Simulation summary

When a free-standing HfO2 slab (parent phase: tetragonal P42/nmc, orientation: (001), cation layers: 6) (top and bottom surfaces each with 2 NH3 added per 25 Å², Miller indices of the 3.6 × 3.6 × 5.2 Å cell) is calculated with r2SCAN+rVV10 (remark: not checked against measurements; it may have no barrier to the lower form; only metastable), the surface stress f along the 5.04 Å cell axis (f > 0 for tension) is -0.66 N/m, the surface stress σ_s perpendicular to the 5.04 Å cell vector (negative if compressive) is -0.65 N/m and the surface shear stress magnitude along the 5.04 Å cell vector is 4.52 N/m.